Sc5Sb2Te2 (Cmce) by r2SCAN -> number of electrons in occupied 3d states per Sc atom 2.0, mean energy of the filled scandium 3d states measured from the Fermi level -2.03 eV, number of electrons in occupied 5s states per Sb atom 1.5, mean energy of the filled antimony 5s states measured from the Fermi level -10.34 eV, number of electrons in occupied 5p states per Sb atom 3.9, mean energy of the filled antimony 5p states measured from the Fermi level -3.60 eV